Formula, Space group, System, Method, Remark, Result
gas-phase reaction of Ru(C6H6) with HF giving the oxidative-addition product RuH(C6H6)F, -, -, ωB97X-D3(BJ) (ωB97X-V for some structures), -, change in entropy from reactants to products at 298 K and 1 bar -136.5 J/(mol K); zero-point energy difference (products minus reactants) 6.8 kJ/mol
Ca-doped wurtzite Zn0.67Mg0.33O with Ca on 16.7% of cation sites, -, "stress-free, one quasi-random Zn24Mg16Ca8O48 cell, uniform polarization reversal through the layered hexagonal structure", HSE06 on r²SCAN+rVV10 geometries, not checked against measurements; probably an upper bound, polarization reversal barrier 40.0 meV per formula unit
amorphous In-Ga oxide (In:Ga = 2:1), -, "O atom (neighbours Ga at 1.91 Å (which has 4 O), Ga at 1.98 Å (5 O), In at 2.27 Å (6 O), In at 2.40 Å (3 O); 2.51 Å from the defect) at an O vacancy with one H 2.6 Å away (charge -1; as H on metal; the missing O was bonded to 2 In and 1 Ga; the metals nearest to the vacant site are In at 1.4 Å, In at 1.9 Å, Ga at 2.2 Å, In at 3.4 Å and In at 3.4 Å)", r²SCAN, "not checked against measurements; a learned potential made the glass; metals trap two of the electrons, and in HSE06 such forms are almost never as stable as charge +1; without the cell's charged background, about 0.2 eV higher per unit of positive charge; with the core hole its sign may differ", "O 1s binding energy shift without final-state effects, relative to the O average in the defect-free film 0.47 eV; defect-induced initial-state shift in the O 1s binding energy of the same atom 1.10 eV"
HfO2, Pca21, "Mg on Hf's site next to a vacancy of O, charge +1, spin 1/2, on the O site with 3 Hf at a mean 2.10 Å, about C1 symmetry, nucleus: Hf with 7 O at 2.04 to 2.24 Å, 2.24 Å from the atom with the most spin", r²SCAN on HSE06 geometries, this charge is never the stable one; the electron may be partly the host's own, spin-up minus spin-down electron count in the atom's Voronoi cell -0.012 electrons
gaseous Zr(NMe2)3(SMe), -, name: tris(dimethylamido)(methanethiolato)zirconium, ωB97X-D3(BJ), -, shortest central atom–ligand distance d(Zr–N) 2.017 Å; maximum centre-to-ligand Zr–N distance 2.028 Å; Zr–S interatomic distance 2.484 Å; N-Zr-N bond angle (min.) 109 degrees; maximum N–Zr–N valence angle 112 degrees; smallest nitrogen–zirconium–sulfur angle 107 degrees
clean Ge(001)-2×1, -, "band of the umbrella of GeH3 bonded to Ge (one mode per cell) at the reacting site after the step GeH4(g) → GeH3* + H* (at the two atoms of one dimer (bare Ge and bare Ge)), 2.6 nm² cell", r²SCAN+rVV10, the product may have lower forms, ν̃_harm 770 cm-1; ω_harm (D in place of H) 553 cm-1
cubic Y2O3, Ia-3, "Ca on Y's site, on the Y site with 6 O neighbours at a mean 2.28 Å, net spin 1 μB at charge 0 and 0 μB at charge -1", r²SCAN, the same atoms are lower as another defect; depends on the cell's size; from an extrapolated curve; such values missed their lab check, "E(q = 0, Req of q = -1) − E(q = 0, Req of q = 0) 0.31 eV; Huang–Rhys factor in charge state 0, starting from the geometry of charge state -1 4.3"
Ga2O3 (amorphous), -, "O atom (bonded to 3 Ga; 2.91 Å from the defect) at interstitial H (charge -1; as H on metal; nearest metals Ga at 1.5 Å, Ga at 2.2 Å, Ga at 2.7 Å, Ga at 2.8 Å and Ga at 2.9 Å)", LAK on r²SCAN geometries, such values missed their lab check; a learned potential made the glass; usually not the lowest form at this charge, ¹⁷O quadrupole coupling C_Q (eQV_zz/h) 5.65 MHz